{"formula": "SrCu2GeSe4", "sg": "Ama2", "xc": "r²SCAN+rVV10", "conduction-band density of states effective mass [m0]": 0.37, "electron effective mass in the lightest direction [m0]": 0.35, "effective electron mass mn* in the direction of largest mass [m0]": 0.42, "energy separation to the next conduction band at the CBM [eV]": 1.07, "hole density-of-states effective mass [m0]": 1.04, "smallest principal effective mass of holes [m0]": 0.77}
{"formula": "monoclinic calcium chromium selenide (CaCr2Se4)", "sg": "P2/m, #10", "xc": "DFT (r2SCAN)", "conduction-band density of states effective mass [m0]": 1.01, "electron effective mass in the lightest direction [m0]": 0.42, "effective electron mass mn* in the direction of largest mass [m0]": 1.37, "energy separation to the next conduction band at the CBM [eV]": 0.68, "hole density-of-states effective mass [m0]": 0.80, "smallest principal effective mass of holes [m0]": 0.63}